Calculated properties

crystal	case	theory	Wiberg bond order from Ru to the ligand's sulfuryl O	Wiberg bond order from Ru to hydroxide	lowest Wiberg bond order from Ru to water	highest Wiberg bond order from Ru to water
aqueous [Ru(SO4)(OH)(H2O)4]⁻ ion	octahedral, singlet, ligand bound by 1 sulfuryl O; ligand, in any protonation state: sulfate	ωB97M-V/SMD//B3LYP-D4 with no outer waters	0.32	0.44	0.23	0.29